Calculations on Cs2TaVN4 (space group I-4) with LDA yield a magnetic moment of 0.00 μB per atom. Calculations on La4BiO4(SO4)(OH)S2 (space group Pc) with r²SCAN yield a density of 5.73 g/cm³, an energy above competing phases of 32 meV/atom and a cohesive energy of 5.65 eV/atom. With r²SCAN+rVV10, we obtain for Na4Au3 (space group I-43d) a density of 7.01 g/cm³, an energy above competing phases of 116 meV/atom, a cohesive energy of 2.45 eV/atom and a states at Fermi level of 0.37 per eV per atom. With r²SCAN+rVV10, we obtain for ScIrHCl (space group Cmcm) (remark: the magnetic order is undecided) a largest atomic moment of 0.33 μB, a magnetisation of 0.17 T, a size of the spin polarisation at Fermi level of 64 % and a lead of parallel spins over the best other order of 0.0 meV per magnetic atom. Calculations on PtAlSi (space group Pnma) with r²SCAN yield a density of 8.51 g/cm³, a cohesive energy of 5.44 eV/atom and a states at Fermi level of 0.293 per eV per atom. With r²SCAN, we obtain for Li2B4O7 (space group I41cd) a density of 2.41 g/cm³, an energy above competing phases of 1 meV/atom and a cohesive energy of 6.27 eV/atom. As measured, it has a density of 2.44 g/cm³ (single crystal). With r²SCAN+rVV10, we obtain for NaTa2O5 (space group Cmmm) a density of 7.99 g/cm³, an energy above competing phases of 99 meV/atom, a cohesive energy of 6.87 eV/atom and a states at Fermi level of 0.18 per eV per atom. Calculations on InGe4SeI2 (space group P-3m1) (element: Ge) with r²SCAN, with a core hole yield a mean Ge 3d5/2 binding energy with a core hole of 29.49 eV and a range of the Ge 3d5/2 binding energies over the sites of 1.30 eV. With r²SCAN, we obtain for ordered SrAuGe0.5Si0.5 (space group P-6m2) a formation energy of -0.72 eV per atom. Calculations on TlC2O2 (space group P-1) with r²SCAN+rVV10 yield a volume of 15.1 Å³ per atom. With PET-OMAD, we obtain for ScMoSi (space group P-62m) a rise of pressure for each kelvin at fixed volume and 300 K by a learned potential of 3.71 MPa/K. With r²SCAN+rVV10, we obtain for wurtzite indium arsenide a hole mass in the heaviest direction of 0.84 mₑ, a holes' distance to the next band at their edge of 0.00 eV, an electrons' least distance to the next band, among the states near their edge of 0.76 eV, a holes' least distance to the next band, among the states near their edge of 0.00 eV, a mean mass of the heavier carrier of 0.64 mₑ and a contrast between the electrons' and the holes' directions of 1.3. In experiments on InAs (F-43m), the hole mass is 0.4 m_e (single value). Calculations on MgCN2 (space group R-3m) with HSE06 yield a computed band gap of 5.15 eV. Calculations on Li4Sr3Ge4 (space group Immm) with r²SCAN+rVV10 yield a formation energy of -0.50 eV per atom. With r²SCAN+rVV10, we obtain for LiScSe2 (space group I41/amd) a magnetic moment of 0.00 μB per atom. Calculations on Li4FeSb2 (space group P4222) with r²SCANh yield a band gap by r2SCANh of 0.99 eV and an excess of the least direct gap over the band gap by r2SCANh of 0.00 eV.